{"formula": "Zr5TaCoGa2", "sg": "Ama2, orthorhombic", "case": "dopants far apart", "xc": "r²SCAN", "shortest Ta–Ta distance [angstrom]": 4.676}
{"formula": "Zr7TaHg8", "sg": "C2/m, monoclinic", "case": "dopants far apart", "xc": "r²SCAN", "shortest Ta–Ta distance [angstrom]": 5.285}
{"formula": "Ga8TaTe7", "sg": "P-3m1, trigonal", "case": "dopants far apart", "xc": "r²SCAN+D3(BJ)", "shortest Ta–Ta distance [angstrom]": 4.697}
{"formula": "TaPd11Sn4", "sg": "Amm2, orthorhombic", "case": "two solute atoms near each other", "xc": "r²SCAN", "shortest Ta–Ta distance [angstrom]": 2.831}
{"formula": "Sr7TaO8", "sg": "I4/mmm, tetragonal", "case": "dopants far apart", "xc": "PBEsol", "shortest Ta–Ta distance [angstrom]": 5.291}